Formula & Space group & System & Theory & Remark & Result \\
\hline
TiV$_4$Mo & #65 & - & TM & - & DOS within ~0.2 eV of E$_F$ 1.302 states/eV per atom \\
NaAgRuCl$_6$ & #149 & - & MACE-MPA-0 (machine-learned potential) & - & polycrystalline shear modulus in the Voigt-Reuss-Hill approximation 4.33 GPa; VRH-averaged elastic modulus E 11.77 GPa; elastic modulus C$_{11}$ 26.53 GPa; elastic modulus C$_{12}$ 17.59 GPa; elastic modulus C$_{13}$ 6.96 GPa; elastic modulus C$_{33}$ 16.39 GPa \\
NpCr2Ge2 & I4/mmm & - & PBEsol+U & - & DOS within ~0.2 eV of E$_F$ 1.701 states/eV per atom; spin polarization near the Fermi level 77.86 %; largest local spin magnetic moment μ$_{spin}$ 3.577 μB \\
Cd$_5$Mg$_2$Te$_7$ & #160 & - & DFT (r2SCAN) & - & hole conductivity effective mass (directional harmonic mean) 0.306 m_0 \\
Cd2SnZnO4 & P2/m & at 16 GPa & DFT (PBEsol) & - & DOS within ~0.2 eV of E$_F$ 0.123 states/eV per atom \\
Ge$_3$NbO$_8$ & #65 & - & PBEsol+DMFT & - & largest lasting magnetic moment of any d shell in the paramagnetic regime 0.197 μB; largest instantaneous d-shell magnetic moment 1.428 μB; mass enhancement factor 1.157 \\
LaCuF$_6$ & #166 & - & BLYP & doubtful & cell volume per atom 12.8 Å3/atom \\
FeIrSe3 & Cmc21 & - & DFT (LDA) & - & DOS within ~0.2 eV of E$_F$ 0.427 states/eV per atom \\
W$_2$Re$_2$S$_5$Te$_3$ & #156 & ε$_{biax}$ = +1% in the (0001) plane & r²SCAN+D3(BJ) & - & DOS within ~0.4 eV of E$_F$ 0.370 states/eV per atom; elastic strain energy 2.598 meV per atom; average of the two in-plane principal stresses (tension taken as positive) 2.017 GPa \\
HfSn$_3$S$_4$Se$_2$Te$_2$ & #8 & ε$_{biax}$ = -0.8% in the (001) plane & r²SCAN+D3(BJ) & - & DOS within ~0.4 eV of E$_F$ 0.193 states/eV per atom; elastic strain energy 0.710 meV per atom; average of the two in-plane principal stresses (tension taken as positive) -0.466 GPa \\
CsRbAg6Te4 & C2/m & +0.8% uniaxial strain along [001] & hybrid DFT (HSE06) & - & unit cell dimension a 18.00 Å; b-axis lattice constant 6.139 Å; length of lattice vector c 10.75 Å; density 4.772 g/cc; ⟨d$_{NN}$⟩ 2.874 Å; shortest Ag–X distance (X in the first shell) 2.666 Å \\
Ta$_2$W$_3$Mo$_2$ & #166 & ε$_{biax}$ = +2% in the (0001) plane & DFT (r2SCAN) & - & DOS within ~0.2 eV of E$_F$ 0.393 states/eV per atom; elastic strain energy 15.93 meV per atom; average of the two in-plane principal stresses (tension taken as positive) 7.782 GPa \\
Ti$_3$RuZn$_2$ & #123 & uniaxial [001] strain of +3% & WC & - & calculated E$_{gap}$ 0.00 eV \\
Ca$_2$TaO$_4$ & #139 & - & hybrid DFT (HSE06) & - & DOS within ~0.2 eV of E$_F$ 0.323 states/eV per atom \\
Zr$_2$MnIr$_2$CuAl$_2$ & #42 & - & optB88-vdW & - & DOS within ~0.4 eV of E$_F$ 0.531 states/eV per atom \\
Pb$_2$BiTaO$_6$ & #12 & ε$_{biax}$ = -2% in the (100) plane & MACE-MPA-0 (machine-learned potential) & - & elastic strain energy 8.811 meV per atom; average of the two in-plane principal stresses (tension taken as positive) -4.679 GPa \\